First-principles data

Within DFT-r2SCAN, Cr1 Rh6 Y1 [P4/mmm] is found to have a V/N of 14.7 Å³ per atom.

Within r2SCAN+D3(BJ), S1 Se1 Si1 [Pm] is found to have a V/N of 22.9 Å³ per atom.